Calculated properties

HSE06 on r²SCAN geometries run on amorphous phase of In-Ga-Zn-O with 3:1:2 cation stoichiometry, O atom (bonded to 1 Ga and 2 Zn at 1.79 to 2.05 Å), quenched structure 4, no defects (remark: such values missed their lab check; a learned potential made the glass) finished: C_Q(¹⁷O) = -2.32 MHz
r²SCAN run on low-density non-crystalline InGaZnO4 (mass density 5.24 g/cm³), O atom (bonded to 2 In and 1 Ga; 3.92 Å from the defect) at interstitial H (charge -1; as H on metal; nearest metals In at 1.8 Å, Zn at 2.7 Å, Zn at 2.7 Å, Ga at 2.9 Å and Ga at 3.3 Å) (remark: such values missed their lab check; a learned potential made the glass; usually not the lowest form at this charge) finished: C_Q(¹⁷O) = 5.23 MHz, quadrupole asymmetry parameter η = 0.26
r²SCAN run on amorphous phase of In-Ga-Zn-O with 4:1:1 cation stoichiometry, O atom (bonded to 3 In; to 3 In and 1 Zn without the defect; 2.68 Å from the defect) at an O vacancy holding two H (charge 0; as two H on metals; the missing O was bonded to 3 In and 1 Zn; nearest metals In at 2.1 Å, In at 2.1 Å, In at 2.1 Å, In at 3.3 Å and In at 3.8 Å) (remark: such values missed their lab check; a learned potential made the glass; includes a lasting rearrangement of the glass) finished: C_Q(¹⁷O) = 5.65 MHz, quadrupole asymmetry parameter η = 0.12
r²SCAN with semicore states run on amorphous In-Ga-Zn oxide (In:Ga:Zn = 1:3:2), O atom (bonded to 1 In and 2 Zn at 1.92 to 2.01 Å), defect-free, quenched sample 1 (remark: such values missed their lab check; a learned potential made the glass) finished: C_Q(¹⁷O) = 5.27 MHz